{"compound": "Cu₄GeO₆", "space_group": "No. 21", "method": "r²SCAN+U", "average volume per atom [Å^3/atom]": 11.3}
{"compound": "Mo₂CoNiPt₃", "space_group": "No. 12", "method": "r²SCAN", "E_f [eV atom⁻¹]": -0.26}
{"compound": "Li₂NbN₂F", "space_group": "No. 164", "method": "r²SCAN", "computed band-gap energy [eV]": 1.52}
{"compound": "InO", "space_group": "I4/mmm", "method": "r²SCAN+U", "computed band-gap energy [eV]": 1.07}